formula, system, functional, remark, result
amorphous oxide with a metal composition of In:Ga:Zn = 2:1:3, "O atom (bonded to 2 In and 2 Zn at 1.92 to 2.48 Å), pristine, quenched model 2", HSE06 on r²SCAN geometries, such values missed their lab check; a learned potential made the glass, NQCC C_Q for ¹⁷O 3.64 MHz
a-Si3N4 with 4.3 NH2/nm² and 4.3 NH/nm², "HfCl4 adsorbed on a full inhibitor layer of trichloro(propyl)silane (bound by Si(nPr)Cl3 + H* → SiC3H7Cl2* + HCl; 2.6 per nm²), 1.16 nm² supercell", transition-state theory on r²SCAN+rVV10, not checked against measurements; one patch of a glass that a learned potential made; the slab has a lower form; with estimated vibrations, "activation energy of non-dissociative desorption at 250 °C (Arrhenius) 0.66 eV; log10 of the pre-exponential for desorption of the adsorbed molecule without reaction, in s⁻¹, at 250 °C 18.8; decadic logarithm of the molecular desorption rate constant in s⁻¹ at 150 °C 11.0; decadic logarithm of the molecular desorption rate constant in s⁻¹ at 250 °C 12.5"
amorphous oxide with a metal composition of In:Ga:Zn = 2:2:1, "Zn atom (bonded to 3 O; to 4 O without the defect; 3.48 Å from the defect) at interstitial H (charge -1; as a hydroxyl; nearest metals In at 2.5 Å, Zn at 2.5 Å, In at 2.9 Å, Zn at 3.0 Å and In at 3.2 Å)", r²SCAN, "such values missed their lab check; a learned potential made the glass; metals trap two of the electrons, and in HSE06 such forms are almost never as stable as charge +1; includes a lasting rearrangement of the glass", ⁶⁷Zn C_Q 23.8 MHz; quadrupolar asymmetry parameter ηQ 0.38
amorphous oxide with a metal composition of In:Ga:Zn = 1:3:2, "Zn atom (with a share of the trapped electrons; neighbours O at 1.97 and 2.02 Å; nearest metal In at 2.72 Å; 1.66 Å from the defect) at an O vacancy (charge 0; the missing O was bonded to 1 In, 1 Ga and 1 Zn; nearest metals Zn at 1.7 Å, In at 2.0 Å, Ga at 2.6 Å, Zn at 3.2 Å and Ga at 3.6 Å)", HSE06 ΔSCF on r²SCAN geometries, not checked against measurements; a learned potential made the glass, Zn 2p XPS binding energy shift vs. the mean over Zn atoms in the defect-free film 0.03 eV
gaseous MoMeF4⁺, "singlet, cation of: tetrafluoro(methyl)molybdenum", ωB97X-D3(BJ), a ground state's spin is unsure, net Hirshfeld charge on the Mo atom 1.24 e; Hirshfeld fragment charge of the CH3 ligand 0.17 e; minimum Hirshfeld atomic charge q(F) -0.11 e; most positive Hirshfeld charge on a single F atom -0.10 e
H-saturated Si(001)-(2×1) with in-plane strain εxx = εyy = −1.5%, "neutral Sb atom on Si's site, 2.29 nm² supercell", r²SCAN+rVV10, "a state is metallic, and so sensitive to the k-mesh", mean length of the Sb atom's bonds to the host (in the top atomic layer) 2.59 Å; mean length of the Sb atom's bonds to the host (in the third atomic layer (between the dimer rows)) 2.57 Å; mean length of the Sb atom's bonds to the host (in the third atomic layer (under a dimer row)) 2.54 Å; mean length of the Sb atom's bonds to the host (in the fourth atomic layer (between the dimer rows)) 2.57 Å; mean length of the Sb atom's bonds to the host (in the fourth atomic layer (under a dimer row)) 2.52 Å; mean length of the Sb atom's bonds to the host (in the sixth atomic layer) 2.54 Å
single N2 molecule in an interstitial position in amorphous 1:2 Ga-Zn oxide, "site next to a void, relaxing at q = 0 to an N2 molecule with no N–metal bonds, Fermi level at the CBM, referenced to gas-phase N2", HSE06 (relaxed in HSE06), a learned potential made the glass; not checked against measurements; without dispersion; one site in one model, formation energy of the defect in the 0 charge state 0.51 eV
vacancy left by removing one Si atom from the Ni/Si-terminated (010) surface of MnP-type NiSi, without surface reconstruction, RPBE + transition-state theory with r²SCAN vibrations, the same calculation in r2SCAN missed its lab check on pure metals' adatoms; its lowest form is 2 × Si vacancy plus Si on Ni's site plus Ni adatom; a lower form of the defect may exist; this ideal face wouldn't be stable in equilibrium, "log10 of the single-defect diffusivity in the [100] direction in cm² s⁻¹ at 300 °C -8.0; log10 of the surface diffusion coefficient for mass transport times layer thickness, δD_s in cm³/s, at 100 °C along [100] for the stoichiometric crystal -27.5; log10 of the surface diffusion coefficient for mass transport times layer thickness, δD_s in cm³/s, at 300 °C along [100] for the stoichiometric crystal -21.3; log10 of the surface diffusion coefficient for mass transport times layer thickness, δD_s in cm³/s, at 400 °C along [100] for the stoichiometric crystal -19.5"
Y-doped wurtzite Al0.75Sc0.25N with Y on 16.7% of cation sites, "(0001)-oriented film at +3% biaxial strain, single Al28Sc12Y8N48 special quasirandom structure, lowest unconstrained polarization-switching path found for 48 formula units", HSE06 on r²SCAN+rVV10 geometries, not checked against measurements, ferroelectric switching barrier 30.4 meV per formula unit
Sn substituting for one Ta atom at a depth of 4.2 Å in Si-terminated TaSi2(10-12), -, rev-vdW-DF2, "this method missed its lab check on pure metals; metastable, as a structure with a displaced host atom lies lower", "E_sub (Sn replacing Ta, solid α-Sn and solid Ta references) 4.77 eV"
the product complex of the gas-phase ligand exchange TaI5 + Zn(C2H5)2 → Ta(C2H5)I4 + Zn(C2H5)I, singlet, ωB97M-V//ωB97X-D3(BJ), not checked against measurements, ΔH(298 K) relative to separated reactants -128.9 kJ/mol
the gas-phase dissociative ionization e⁻ + GaMeF2 → GaF2 + CH3⁺ + 2 e⁻, -, PBE0-D3(BJ)//ωB97X-D3(BJ), not checked against measurements, "Eth (thermochemical, 0 K) 13.22 eV"